## CuAl (space group C2/m), Cl at a vacancy of Cu near Cu on Al's site, replacing one 2d Al atom, cell with β = 125°
PBEsol + defect scattering theory results
remark: not checked against measurements
Tr(Δρ$_{0}$)/(3c) (c → 0): 26.6 μΩ cm per at.%

## a-In$_{2}$O$_{3}$, O atom (of a hydroxyl; neighbours In at 2.14 Å (which has 5 O), In at 2.28 Å (5 O), In at 2.34 Å (6 O); H at 1.027 Å; 1.03 Å from the defect) at interstitial H (charge +1; as a hydroxyl; nearest metals In at 2.6 Å, In at 2.7 Å, In at 2.7 Å, In at 2.9 Å and In at 2.9 Å)
r²SCAN with a full core hole results
remark: such values missed their lab check; a learned potential made the glass
O K-edge XAS onset shift vs. the same atom in the defect-free structure: 1.64 eV
O K-edge XAS centroid shift vs. the same atom in the defect-free structure: 0.99 eV

## amorphous indium gallium oxide with an atomic In:Ga ratio of 3:1, O atom (neighbours In at 2.11 Å (which has 6 O), In at 2.12 Å (6 O), In at 2.14 Å (6 O), In at 2.34 Å (6 O)), defect-free, melt-quenched sample 3, broadened by 1 eV, energy scale aligned to the experimental peak of ZnO
r²SCAN with a full core hole results
remark: not checked against measurements; a learned potential made the glass
oxygen K-edge photoabsorption cross section at peak 1 of 3: 0.98 Mb
σ$_{peak}$ (O K-edge, 2nd of 3 peaks): 0.74 Mb
O K-edge XAS peak height (absolute cross section, 3rd of 3 peaks): 0.93 Mb

## gaseous SrH2, name: strontium dihydride
binary-encounter-Bethe (BEB) theory on Hartree-Fock orbitals with an ωB97M-V threshold results
remark: this method missed its lab check
maximum total electron-impact ionization cross section: 6.91 Å²

## gaseous MoCp(CO)3, name: tricarbonyl(cyclopentadienyl)molybdenum
PBE0-D3(BJ)//ωB97X-D3(BJ) results
AEA: 2.50 eV

## the reaction AlCpCl2* → AlCpCl* + Cl* on Al/Cu-terminated θ-CuAl2(101)
harmonic transition-state theory on RPBE//rev-vdW-DF2 results
log10(k$_{f}$/s⁻¹) at 200 °C: 12.8
log10(k$_{f}$/s⁻¹) at 300 °C: 12.9
log10(k$_{f}$/s⁻¹) at 400 °C: 12.9
log10 of the reverse rate constant in s⁻¹ at 300 °C, per site at unit coverages: 11.0
base-10 logarithm of the reactive sticking coefficient at 300 °C: -0.9

## the reaction SiH3N(CH3)2* → SiH2N(CH3)2* + H* on Si-terminated IrSi(011) (axes b < a < c) precovered with 3.8 N(CH3)2 per nm², 1.57 nm² cell
r²SCAN+rVV10//rev-vdW-DF2 results
remark: the same calculation in rev-vdW-DF2 missed its lab check on clean surfaces' barriers; the layer rearranges into a higher form than its reference, and a lower one may exist; the clean surface's value is doubtful
TS energy shift, covered minus clean surface, gas-referenced: 1.26 eV

## bilayer of GaSe-type Ga2SSe (S-Ga-Ga-Se from the bottom) on PtSe2 in AbC CaaC stacking, site letters run upward, cations lowercase and anions uppercase, layers constrained to equal in-plane lattice constants
HSE06-D3(BJ) on r²SCAN+rVV10 geometries results
remark: not checked against measurements
potential step ΔV (upper minus lower vacuum): 271.2 mV

## hydroxylated monoclinic HfO2(-111), with 2.3 terminal OH and 2.3 bridging OH per nm², C atom (bonded to 3 H and C; one of 8 alike) of intact adsorbed Ti(OiPr)4, coverage 0.57 per nm²
PBEsol ΔSCF on r²SCAN+rVV10 geometries results
remark: its lab check passed, but had no case like this
binding energy E$_{b}$ of the carbon 1s level with respect to the vacuum level of the surface without adsorbates (calibrated to one measured line): 289.73 eV

## bare NiSi (010) substrate (Pnma axes, b < a, c), N atom (bonded to 2 H and C, and to Si of the surface) of intact adsorbed MeNH2, θ = 0.89 nm⁻²
RPBE ΔSCF on r²SCAN+rVV10 geometries results
remark: its lab check passed, but had no case like this; the thin slab distorts; the surface is metastable, as it has a lower form
N 1s binding energy (referenced to the Fermi level, calibrated to one measured line): 401.00 eV

## complex of V(N(CH$_{3}$)$_{2}$)4 with CH$_{3}$ formed ahead of the gas-phase abstraction V(N(CH$_{3}$)$_{2}$)4 + CH$_{3}$ → V(CH$_{3}$NCH$_{2}$)(N(CH$_{3}$)$_{2}$)3 + CH$_{4}$, spin triplet
r²SCAN-D4//ωB97X-D3(BJ) results
remark: not checked against measurements
H(298 K) − ΣH(free reactants, 298 K): -4.4 kJ mol⁻¹

## a-InGaZnO$_{4}$ (cooling rate 3 K/ps), O atom (neighbours Ga at 1.85 Å (which has 2 O), Zn at 2.00 Å (4 O), In at 2.20 Å (6 O), In at 2.36 Å (6 O); 3.06 Å from the defect) at an O vacancy holding one H (charge 0; as H on metal; the missing O was bonded to 2 In and 1 Ga; nearest metals Ga at 1.7 Å, In at 2.0 Å, In at 2.4 Å, Ga at 3.3 Å and Zn at 3.4 Å)
HSE06 on r²SCAN geometries results
remark: not checked against measurements; a learned potential made the glass; it may ionize in a larger cell; this form is never the stable one in HSE06
A$_{iso}$(¹⁷O): -49.2 MHz
smallest-magnitude principal value of the ¹⁷O hyperfine tensor: -39.3 MHz
¹⁷O HFC tensor principal value of intermediate magnitude: -39.8 MHz
largest-magnitude principal value of the ¹⁷O hyperfine tensor: -68.5 MHz

## single O atom inserted into amorphous Ta$_{36}$Si$_{14}$N$_{50}$, one amorphous cell, bottleneck saddle of the minimum-barrier percolation path, Si 1.67 Å, Ta 2.02 Å, Ta 2.08 Å nearby, zero-point energy excluded
DFT-r2SCAN results
remark: not checked against measurements; a most stable site has a host atom moved to another place, and a lower one may have been missed; one hop may have a higher saddle; the chain of hops may not join up in DFT; for H in metallic glasses such barriers are mostly above the measured ones; a learned potential made the glass
activation energy of the diffusion coefficient: 2.27 eV

## adsorbate-free Rh(111), surface Rh atom (bonded to 9 Rh, and to N of the adsorbate; 0.1 Å above the adsorbate-free surface's top heavy atom) beside intact adsorbed HNEtMe, θ = 1.01 nm⁻²
RPBE ΔSCF on r²SCAN+rVV10 geometries results
remark: its lab check passed, but had no case like this
Rh 3d5/2 binding energy (referenced to the Fermi level, calibrated to one measured line): 307.10 eV
ΔBE(Rh 3d5/2) vs. the substrate peak: -0.12 eV

## EtCOOH adsorbed on Si(111), with one H on each top Si atom, coverage 0.87 per nm², intact
r²SCAN+rVV10 results
q$_{ads}$ (Bader, net): -0.02 e
adsorption-induced vacuum level shift: -0.20 eV

## CoAl (space group Pm$\bar{3}$m), uniaxial deformation normal to the (110) planes, Poisson effect suppressed
DFT-r2SCAN results
remark: run without spin, though a magnetic state lies lower at the highest stress; past the first instability in r2SCAN
true tensile stress at 15% strain: 35.6 GPa
true tensile stress at 18% strain: 38.0 GPa
true tensile stress at 21% strain: 39.3 GPa
true tensile stress at 24% strain: 39.7 GPa
true tensile stress at 27% strain: 39.4 GPa
true tensile stress at 30% strain: 38.6 GPa